| Formula | Case | Method | Remark | Atoms-in-molecules (AIM) charge on C in the ground state [e] | Bader charge of C with the core hole (hole charge included) [e] | Bader electron gain ΔN of the adsorbate in response to core ionization (overestimates the transferred charge) |
|---|---|---|---|---|---|---|
| α-cristobalite SiO2(101) with 4.9 single silanols per nm² | C atom (in C2H5Cl3Ta; bonded to 2 H, C and Ta) of the adsorbed product of the step O-TaCl4* + BEt3 → O-TaEtCl3* + BEt2Cl (earlier: TaCl5 binds at O-H and loses Cl as HCl), coverage 0.61 per nm² | r2SCAN on r2SCAN+rVV10 geometries | the product may have lower forms | -0.43 | -1.23 | 0.15 |